compound, symmetry, case, method, ⟨d_NN⟩ [angstrom], separation of the film's two opposite outermost atomic planes [angstrom], shortest interatomic distance [angstrom]
(11-20)-oriented Pt2AgB surface, R3m, 9.1 Å film, DFT-r2SCAN, 2.249, 8.000, 1.975
Sc2Rh4Pt2B, I4/mmm, "(101) surface, 13.8 Å film", DFT-r2SCAN, 2.223, 11.55, 2.035